Calculated properties

SrZn2Sb2 [P-3m1] by r2SCAN+rVV10 -> density 5.73 g/cm³, energy above competing phases -34 meV/atom, cohesive energy 2.77 eV/atom, states at Fermi level 0.01 per eV per atom